Q: What does rev-vdW-DF2 give for the reaction CO* → C* + O* on Al/Ru-terminated RuAl(110)?
A: The carbon-oxygen distance in the activated complex (bond being broken) is 1.71 angstrom, the magnitude of the TS imaginary frequency with the slab atoms held fixed is 486 cm^-1, the net QTAIM charge on the adsorbate in the transition state is -1.56 e and the ZPE correction to the forward barrier is -0.08 eV.

Q: What does rev-vdW-DF2 give for the reaction CH3OH* → CH3* + OH* on Ir(111) precovered with 1.9 (MeCp) per nm² (1.61 nm² cell)?
A: The carbon-oxygen distance in the activated complex (bond being broken) is 2.23 angstrom, the magnitude of the TS imaginary frequency with the slab atoms held fixed is 434 cm^-1, the net QTAIM charge on the adsorbate in the transition state is -0.30 e and the ZPE correction to the forward barrier is -0.11 eV.

Q: What does rev-vdW-DF2 give for the O-transfer step from adsorbed CF₃C(O)O to the Rh(100) surface, CF₃C(O)O* → CF₃CO* + O*?
A: The carbon-oxygen distance in the activated complex (bond being broken) is 1.94 angstrom, the magnitude of the TS imaginary frequency with the slab atoms held fixed is 345 cm^-1, the net QTAIM charge on the adsorbate in the transition state is -1.02 e and the ZPE correction to the forward barrier is -0.08 eV.

Q: What does rev-vdW-DF2 give for the CH₃OH* fragmentation step giving CH₃* + OH* on a Ti₅Si₃(0001) slab with an Si/Ti mixed termination (remark: the program warned about an electronic state)?
A: The carbon-oxygen distance in the activated complex (bond being broken) is 1.85 angstrom, the magnitude of the TS imaginary frequency with the slab atoms held fixed is 531 cm^-1, the net QTAIM charge on the adsorbate in the transition state is -0.40 e and the ZPE correction to the forward barrier is -0.16 eV.